Calculated properties

Q: What does DFT-r2SCAN give for ZrIn2CaO6 [R32, rhombohedral] (keeping the PbIn2ZrO6 lattice)?
A: The reciprocal of the direction-averaged inverse hole effective mass is 1.598 m_e.

Q: What does DFT-PBE give for cotunnite (PbCl2) [Pnma]?
A: The reciprocal of the direction-averaged inverse hole effective mass is 2.839 m_e.

Task: estimate the DFT-PBEsol result for AlGa3N4 [P3m1, trigonal] ((10-10)-plane biaxial strain: +0.5%).
Answer: reciprocal of the direction-averaged inverse hole effective mass 0.523 m_e, total energy per atom referenced to zero strain 0.659 meV/atom and average in-plane stress (tensile positive) 1.928 GPa

Task: estimate the GFN1-xTB (tight binding) result for a sheet of W2MoS6 (remark: doubtful).
Answer: reciprocal of the direction-averaged inverse hole effective mass 1.157 m_e

Task: estimate the AM05 result for Cs4TiSnCl12 [P4/mmm] (remark: doubtful).
Answer: reciprocal of the direction-averaged inverse hole effective mass 2.371 m_e

Task: estimate the DFT-PBEsol result for Ni3Rb2S4 [Fmmm, orthorhombic] (ε = -2.25% along [010], all other strain components zero) (remark: doubtful).
Answer: reciprocal of the direction-averaged inverse hole effective mass 1.897 m_e

Task: estimate the DFT-PBEsol result for an isolated sheet of HfS2.
Answer: reciprocal of the direction-averaged inverse hole effective mass 0.239 m_e

Task: estimate the DFT-PBEsol result for Zr2GeSiO8 [P3, trigonal].
Answer: reciprocal of the direction-averaged inverse hole effective mass 2.198 m_e

Task: estimate the DFT-PBE result for CsCl-type RbBr [Pm-3m, cubic] (ε_[110] = +1.5%, uniaxial) (remark: doubtful).
Answer: reciprocal of the direction-averaged inverse hole effective mass 1.300 m_e

Q: What does GLLB-SC give for calcite-type ZnCO3 ((0001)-plane biaxial strain: +0.5%)?
A: The reciprocal of the direction-averaged inverse hole effective mass is 2.005 m_e.

Q: What does DFT-r2SCAN give for Al3In5N8 [P3m1, trigonal] (keeping the Ga5Al3N8 lattice)?
A: The reciprocal of the direction-averaged inverse hole effective mass is 0.709 m_e.

Task: estimate the TPSS result for InLaMgO4 [I4mm, tetragonal] (keeping the MgLaYO4 lattice).
Answer: reciprocal of the direction-averaged inverse hole effective mass 1.897 m_e

Q: What does DFT-PBEsol give for AgNaCl2 [Amm2, orthorhombic]?
A: The reciprocal of the direction-averaged inverse hole effective mass is 1.465 m_e.

Q: What does DFT-PBE give for Ge3Si7 [Cm, monoclinic] (ε_[100] = -1.2%, uniaxial)?
A: The reciprocal of the direction-averaged inverse hole effective mass is 0.174 m_e, the total energy per atom referenced to zero strain is 1.560 meV/atom and the uniaxial normal stress (compression negative) is -1.895 GPa.

Q: What does DFT-PBEsol give for Pb3S2Se [P31m, trigonal]?
A: The reciprocal of the direction-averaged inverse hole effective mass is 0.237 m_e.

Task: estimate the r2SCAN+D3(BJ)-ATM result for NbAlO4 [Pbcn, orthorhombic].
Answer: reciprocal of the direction-averaged inverse hole effective mass 1.483 m_e

Task: estimate the DFT (LDA) result for Sn3GeSi2N8 [Pm, monoclinic] (4 GPa) (remark: doubtful).
Answer: reciprocal of the direction-averaged inverse hole effective mass 1.576 m_e

Q: What does LAK give for CdSnO3 [C2/m] (-2.4% biaxial strain in the (100) plane) (remark: doubtful)?
A: The reciprocal of the direction-averaged inverse hole effective mass is 1.428 m_e.

Q: What does mBJ give for Ge2ZrHfO6 [P4/mmm, tetragonal] (remark: doubtful)?
A: The reciprocal of the direction-averaged inverse hole effective mass is 1.760 m_e.

Q: What does DFT (LDA) give for Hf3SnO8 [P3m1, trigonal] ((0001)-plane biaxial strain: +1.6%) (remark: doubtful)?
A: The reciprocal of the direction-averaged inverse hole effective mass is 1.711 m_e and the total energy per atom referenced to zero strain is 3.879 meV/atom.

Q: What does DFT (LDA) give for VLiK2S4 [Fddd, orthorhombic] ((001)-plane biaxial strain: +2%, cell clamped out of plane)?
A: The reciprocal of the direction-averaged inverse hole effective mass is 1.967 m_e, the total energy per atom referenced to zero strain is 3.032 meV/atom and the average in-plane stress (tensile positive) is 0.997 GPa.

Q: What does DFT-PBE give for Na6O2ClI [P4/mmm]?
A: The reciprocal of the direction-averaged inverse hole effective mass is 1.519 m_e.

Task: estimate the DFT-PBE result for TaScO4 [I41/a, tetragonal] (+2.25% shear deformation between [110] and [001]).
Answer: reciprocal of the direction-averaged inverse hole effective mass 1.787 m_e, total energy per atom referenced to zero strain 0.023 meV/atom and shearing stress (τ) 0.018 GPa

Q: What does DFT-PBEsol give for Mg2GeO2Se2 [Cm] (-1.5% uniaxial strain along [010])?
A: The reciprocal of the direction-averaged inverse hole effective mass is 1.266 m_e, the total energy per atom referenced to zero strain is 1.317 meV/atom and the uniaxial normal stress (compression negative) is -1.289 GPa.